Calculated properties

intermetallic Cu2Co2Al7 (space group C2/m, no. 12); r2SCAN; Co–neighbour distance averaged over the 10 closest atoms: 2.555 Å